r2SCAN ΔSCF on r2SCAN+rVV10 geometries predicts that a surface Ir atom (bonded to 9 Ir, and to Al of the adsorbate; level with the adsorbate-free surface's top heavy atom) beside intact adsorbed AlCl3 on pristine Ir(111) (surface coverage 0.98 nm⁻²) (remark: its lab check passed, but had no case like this) has a BE(Ir 4f7/2) relative to the Fermi edge with single-line experimental calibration of 60.33 eV, a binding energy offset of the iridium 4f7/2 photoemission peak from the substrate's own peak of -0.48 eV, an Ir 4f7/2 CLS in the initial-state approximation, relative to the substrate peak of -0.62 eV and a ΔBE_final(Ir 4f7/2) vs. substrate peak of 0.14 eV.